Computed values

According to r2SCAN, the recoil ejection of Si from the surface of β-Si3N4 (10-10), starting from the bare surface, with 3 O in place of 2 N at 3.0 per nm² (θ = 0° kick along the outward normal to Si, anchored by 2 Si-N and 2 Si-O bonds, 0.88 Å below the highest atom, 1.32 nm² cell, 0 K) has a mean length of its Si-N bonds to the surface (before the kick) of 1.79 Å, a mean length of its Si-O bonds to the surface (before the kick) of 1.67 Å, a Bader charge of the kicked Si (before the kick) of 3.09 e, a mean Bader charge of the N bonded to it (before the kick) of -2.27 e and a mean Bader charge of the O bonded to it (before the kick) of -1.58 e.